DFT results

formula & space group & case & functional & remark & calculated bandgap [eV] & experiment \\
\hline
tetragonal Ag2 Bi2 O2 S1 Se1 & P4mm, No. 99 & - & HISS & - & 1.5 & - \\
monoclinic Ga2 N4 Sc1 Y1 & C2/m, No. 12 & - & N12-SX & - & 2.7 & - \\
monoclinic Pd1 Pt1 Se4 & P2₁/c, No. 14 & +3% biaxial strain parallel to (001) & HSE & - & 0.5 & - \\
hexagonal C2 Ge1 Ti3 & P6₃/mmc, No. 194 & - & HSE & - & 0.0 & band gap = 0 eV (MAX phase, a metal, no gap) \\
Mg2HgO3 & P4/nmm & - & HSE & - & 0.0 & - \\
In2PbBi2 & C2/m & - & HSE & - & 0.0 & - \\
rhombohedral Cu2 La1 Si1 & R3̄m, No. 166 & same cell size and shape as LaNi₂Si & HSE & - & 0.0 & - \\
rhombohedral BaBiO3 & R-3 & +2.25% shear strain between [1-100] and [0001] & HSE & doubtful: the cells may differ in a second way, such as a distortion that only some of them made, so their differences needn't come from the stated change & 0.9 & - \\